With HSE06+D3, we obtain for InGaTeSe (space group R3m) an energy of formation of -0.5 eV/atom.

Calculations on K3CuSn4 (space group Pmmn) with HSE06 yield an energy of formation of -0.2 eV/atom.

Calculations on K₄PbGe₃ (space group #218) (temperature: 300) with Boltzmann equation in PET-MAD, on a structure that the potential relaxed and DFT didn't yield a share of the lattice thermal conductivity that is tunnelling between modes at 300 K by the Boltzmann equation in a learned potential of 52.26 %, a share of the heat-carrying phonons' scattering that is by four-phonon collisions at 300 K by the Boltzmann equation in a learned potential of 18.5 %, a free path beyond which half of the heat is carried at 300 K by the Boltzmann equation in a learned potential of 16.3 nm, a lattice thermal conductivity along a at 300 K by the Boltzmann equation in a learned potential of 0.25 W/(m K), a lattice thermal conductivity along b at 300 K by the Boltzmann equation in a learned potential of 0.25 W/(m K) and a lattice thermal conductivity along c at 300 K by the Boltzmann equation in a learned potential of 0.25 W/(m K).

With the Bethe-Salpeter equation (on r2SCAN's bands), we obtain for BAsO₃ (space group #146) a binding energy of the lowest singlet exciton by the Bethe-Salpeter equation of 1.458 eV, a height of the first bright exciton above the lowest singlet of 0.000 meV, a separation of the lowest singlet from the first that isn't dark of 0.000 meV, a total oscillator strength of the first bright exciton of 9.68 per nm³, a best-polarised oscillator strength of the first bright exciton of 14.5 per nm³ and a height of the lowest singlet exciton above the lowest triplet of 1148.8 meV.

Calculations on defect chalcopyrite cadmium thioaluminate with G0W0@r2SCAN, with spin-orbit coupling where it matters, averaged at 300 K, over all directions yield a mean hole mass by G0W0 of 2.40 mₑ.

Calculations on Ca₂ScNbSi₂O₁₀ (space group #2) with PBE0 (remark: without LO-TO splitting) yield a top optical phonon of 996 cm-1.

With r²SCAN, we obtain for ZrTiB₄ (space group #191) a net moment of 0.0 μB/atom.

With r²SCAN, we obtain for KVCl₆ (space group #15) a net moment of 0.0 μB/atom.